Computed values

the cleavage of the Si–Si bond in the Si cluster model Si(OH)3-SiH(SiH3)2 by aqueous F⁻ (3 added explicit waters, c(etchant) = 1 mol/L, along the associative path) was studied in ωB97M-V/SMD//B3LYP-D4 (remark: this method missed its lab check), where its E_elec(PC) rel. to isolated reactants equals -142.8 kJ/mol. Within ωB97M-V/SMD//B3LYP-D4, Si-O bond breaking by H2O in the water-solvated SiF3-OSiH3 cluster model of SiO2 (4 additional explicit water molecules, pure water, associative mechanism) (remark: this method missed its lab check) is found to have an E_elec(PC) rel. to isolated reactants of -46.7 kJ/mol. the aqueous oxidation of the Si-Ge bond of Si(OH)2-Ge on an edge of a ten-atom cage cut from silicon and capped with H, as on a (100) face, with Si elsewhere (a cluster model of SiGe) by H2O2 (3 further explicit waters, etchant at 1 mol/L, multistep oxidation) was studied in ωB97M-V/SMD//B3LYP-D4 (remark: this method missed its lab check), where its E_elec(PC) rel. to isolated reactants equals -499.0 kJ/mol. breaking of the Si-C linkage in Si(OH)F2-CH2SiH3 (model of SiC or SiCO) by two HF molecules, aqueous (extra explicit H2O: 3, etchant: 1 mol/L, preassociated, mechanism: associative) was studied in ωB97M-V/SMD//B3LYP-D4 (remark: this method missed its lab check), where its E_elec(PC) rel. to isolated reactants equals -151.3 kJ/mol. Within ωB97M-V/SMD//B3LYP-D4, Si-O bond breaking by H2O in the water-solvated SiF3-OSi(OH)3 cluster model of SiO2 (no extra explicit waters, [etchant] = 1 mol/L, by an associative mechanism) (remark: this method missed its lab check) is found to have an E_elec(PC) rel. to isolated reactants of -10.5 kJ/mol. Within ωB97M-V/SMD//B3LYP-D4, Si-N cleavage by aqueous HO2⁻ (O-O bond preserved) in a Si(CH2SiH3)(OH)2-NHSiH3 cluster representing SiCN (3 added explicit waters, c(etchant) = 1 mol/L, along the associative path) (remark: this method missed its lab check) is found to have an E_elec(PC) rel. to isolated reactants of -81.6 kJ/mol. Within ωB97M-V/SMD//B3LYP-D4, the aqueous cleavage of the Si-O bond of Si(OH)3-OSi(OSiH3)3 (a cluster model of SiO2) by H3PO4 (3 further explicit waters, etchant at 1 mol/L, associative path) (remark: this method missed its lab check) is found to have an E_elec(PC) rel. to isolated reactants of -42.4 kJ/mol. HF-mediated Ge–Si bond scission in the SiGe model cluster Ge(SiH3)(OH)F-SiH3 in water (3 added explicit waters, c(etchant) = 1 mol/L, along the associative path) was studied in ωB97M-V/SMD//B3LYP-D4 (remark: this method missed its lab check), where its E_elec(PC) rel. to isolated reactants equals -60.8 kJ/mol. Within ωB97M-V/SMD//B3LYP-D4, the aqueous cleavage of the Si-O bond of Si(OSiH3)(OH)2-OSiH3 (a cluster model of SiO2) by HF2⁻ (6 further explicit waters, etchant at 1 mol/L, associative path) (remark: this method missed its lab check) is found to have an E_elec(PC) rel. to isolated reactants of -44.2 kJ/mol. Within ωB97M-V/SMD//B3LYP-D4, aqueous-phase scission of the germanium–oxygen bond in Ge(OGeH3)2(OH)-OGeH3 (a molecular model for GeO2) by H2O2 (whose oxygen–oxygen bond stays intact) (3 added explicit waters, c(etchant) = 1 mol/L, along the associative path) (remark: this method missed its lab check) is found to have an E_elec(PC) rel. to isolated reactants of -21.0 kJ/mol. the cleavage of the Ti-O bond in Ti(OSiH3)2(OH)-OSiH3 (a model cluster for Ti silicate) by aqueous HF (3 additional explicit H₂O, etchant at 1 mol L⁻¹, path starting with binding of the new group at the metal center) was studied in ωB97M-V/SMD//B3LYP-D4 (remark: this method missed its lab check; includes the metal's uptake of water; the metal may hold too few waters; forms with a further bridge, which can be much lower, were left out), where its E_elec(PC) rel. to isolated reactants equals -85.3 kJ/mol. aqueous hydrolytic cleavage of the Si–Si bond of Si(OH)3–Si(OH)3 by water, a molecular cluster model of silicon (3 additional explicit water molecules, pure water, associative mechanism) was studied in ωB97M-V/SMD//B3LYP-D4 (remark: this method missed its lab check), where its E_elec(PC) rel. to isolated reactants equals -191.1 kJ/mol. Within ωB97M-V/SMD//B3LYP-D4, HF attack on GeH3-OH in water with cleavage of the Ge-O bond (3 added explicit waters, c(etchant) = 1 mol/L, along the associative path) (remark: this method missed its lab check) is found to have an E_elec(PC) rel. to isolated reactants of -37.2 kJ/mol. Within ωB97M-V/SMD//B3LYP-D4, breaking of the Si–O bond in the SiO2 model compound Si(OSiH3)(OH)F-OSiH3 by HF combined with HCl under aqueous conditions (extra explicit H2O: 3, etchant: 1 mol/L, preassociated, mechanism: associative) (remark: this method missed its lab check) is found to have an E_elec(PC) rel. to isolated reactants of -61.3 kJ/mol. HF2⁻-induced splitting of Si(OH)3-Ge(GeH3)3 (SiGe model cluster) at its Si–Ge bond under aqueous conditions (3 added explicit waters, c(etchant) = 1 mol/L, along the associative path) was studied in ωB97M-V/SMD//B3LYP-D4 (remark: this method missed its lab check), where its E_elec(PC) rel. to isolated reactants equals -156.4 kJ/mol. Within ωB97M-V/SMD//B3LYP-D4, the aqueous cleavage of the Si-Si bond of SiH2F-SiH3 (a cluster model of silicon) by water (helped by NH3) (3 further explicit waters, etchant at 1 mol/L, associative path) (remark: this method missed its lab check) is found to have an E_elec(PC) rel. to isolated reactants of -146.0 kJ/mol.